Simulation summary

According to DFT-r2SCAN, AlCrW2 in Immm has an Im ε_inter at ħω = 3 eV of 26 and an Im ε_inter at ħω = 5 eV of 14.

At the r²SCAN+SOC level, C6H7ClN2O3 in P21/c shows a spin splitting ΔEVB of 0.00 meV, a valence-band spin-splitting coefficient α of 0.00 eV Å, a CB spin splitting of 0.00 meV and a conduction band spin splitting parameter αc of 0.00 eV Å.